Task: estimate the r²SCAN+rVV10 on rescaled PBEsol geometries result for cleavage through a sheet of Si on Fe sites in the (100) plane of Fe (Im-3m) (3.22 Si per nm² or 1 per 4 primitive cells of the plane, neutral cell, cut between atomic planes 1.39 Å apart) (remark: not checked against measurements).
Answer: maximum traction under rigid separation (estimated at the PBEsol peak-traction opening) 33.1 GPa